Simulation summary

[MACE-MPA-0 (machine-learned potential)] Ba4Cu8Te3Se5 (Pm): formation energy = -0.82 eV per atom
[r²SCAN] potassium hexafluorotechnetate(IV) (P-3) (remark: doubtful: the average over energy may be far from the value at the Fermi level itself, and can even change the other way): density of states within about 0.4 eV of the Fermi level = 0.922 states/eV per atom